{"compound": "manganese aluminium boride MAB phase", "system": "substitutional Mg on the Al site (Mg_Al), 1 in every 5 substituted", "method": "PBEsol", "D(E) averaged from about 0.4 eV below to about 0.4 eV above EF [states/eV per atom]": 0.584, "spin polarization near EF [%]": 19.16, "M_tot per cell [μB]": 3.631, "maximum spin magnetic moment on a single atom [μB]": 0.386}
{"compound": "Ta3NbC4", "space_group": "R-3m", "system": "Ti substituting for Ta (site 3 of 3), 16.7% Ti", "method": "AM05", "D(E) averaged from about 0.4 eV below to about 0.4 eV above EF [states/eV per atom]": 0.322}
{"compound": "LaYAl2", "space_group": "P4/mmm", "method": "r2SCAN+SOC", "D(E) averaged from about 0.4 eV below to about 0.4 eV above EF [states/eV per atom]": 0.451}
{"compound": "SrPtIn", "space_group": "P31m", "system": "Sn substituting for In, 1 in 9", "method": "r2SCAN", "D(E) averaged from about 0.4 eV below to about 0.4 eV above EF [states/eV per atom]": 0.466}
{"compound": "NiAs-type CuSn", "system": "substitutional As on the Cu site (As_Cu), 25% As doping", "method": "WC", "D(E) averaged from about 0.4 eV below to about 0.4 eV above EF [states/eV per atom]": 0.408}
{"compound": "RuV2", "space_group": "No. 139", "system": "substitutional Fe on the Ru site (Fe_Ru), 1 in every 9 substituted", "method": "HSE06", "D(E) averaged from about 0.4 eV below to about 0.4 eV above EF [states/eV per atom]": 0.559}
{"compound": "CoNi2Pd", "space_group": "No. 187", "system": "substitutional Cu on the Pd site (Cu_Pd), 1 in every 9 substituted", "method": "r2SCAN", "D(E) averaged from about 0.4 eV below to about 0.4 eV above EF [states/eV per atom]": 1.040, "spin polarization near EF [%]": -68.17, "maximum spin magnetic moment on a single atom [μB]": 2.088}
{"compound": "AlPtRh2", "space_group": "No. 119", "method": "PBEsol", "D(E) averaged from about 0.4 eV below to about 0.4 eV above EF [states/eV per atom]": 0.991}
{"compound": "Sc3Te4", "space_group": "No. 55", "system": "neutral Sc vacancy (V_Sc) (site 2 of 2), simulation box of 28 atoms", "method": "LDA", "D(E) averaged from about 0.4 eV below to about 0.4 eV above EF [states/eV per atom]": 0.201}
{"compound": "AuCa4Mg", "space_group": "No. 216", "method": "GAM", "D(E) averaged from about 0.4 eV below to about 0.4 eV above EF [states/eV per atom]": 0.885}
{"compound": "zirconium disilicide", "space_group": "No. 63", "system": "substitutional Mn on the Si site (Mn_Si) (next to 2 Si and 6 Zr), 1 in every 36 substituted", "method": "PBEsol", "D(E) averaged from about 0.4 eV below to about 0.4 eV above EF [states/eV per atom]": 0.261, "spin polarization near EF [%]": 2.58, "M_tot per cell [μB]": 3.249, "maximum spin magnetic moment on a single atom [μB]": 2.911}
{"compound": "GeMo3Nb3Pb", "space_group": "No. 146", "method": "r2SCAN", "D(E) averaged from about 0.4 eV below to about 0.4 eV above EF [states/eV per atom]": 0.433}
{"compound": "ordered SnSi2.5Ge1.5C2", "space_group": "No. 8", "system": "substitutional P on the Ge site (P_Ge) (next to 4 Si), 16.7% P doping", "method": "HISS", "D(E) averaged from about 0.4 eV below to about 0.4 eV above EF [states/eV per atom]": 0.099}
{"compound": "AsRhSc", "space_group": "No. 62", "method": "SG4", "D(E) averaged from about 0.4 eV below to about 0.4 eV above EF [states/eV per atom]": 0.612}
{"compound": "Ba3Fe2O9Sn", "space_group": "No. 123", "method": "SCAN", "D(E) averaged from about 0.4 eV below to about 0.4 eV above EF [states/eV per atom]": 0.140, "spin polarization near EF [%]": 35.30, "maximum spin magnetic moment on a single atom [μB]": 3.471}
{"compound": "CoPd5", "space_group": "No. 155", "system": "substitutional Ni on the Co site (Ni_Co), 1 in every 4 substituted", "method": "HSE06", "remark": "doubtful: the cell isn't fully relaxed", "D(E) averaged from about 0.4 eV below to about 0.4 eV above EF [states/eV per atom]": 0.655, "spin polarization near EF [%]": -55.27, "M_tot per cell [μB]": 13.88, "maximum spin magnetic moment on a single atom [μB]": 2.664}